Simulation summary

| Formula | System | Theory | Remark | Energy of the transition state relative to the neutral dangling bond alone and HF in the gas [eV] |
|---|---|---|---|---|
| near-interface Si dangling bond backed by three N, Si3N4 on the polar faces of GaN | 1.0 Å into the amorphous Si3N4 from interface 2, the N face, (000-1), of GaN against Si3N4, total charge 0, reaction: Si• + HF → Si-F + H | HSE06 hybrid DFT | one path at one site in one model; the released atom ends up bonded, not free; the top is that of the reactants' approach, before the bond breaks; not checked against measurements | 0.18 |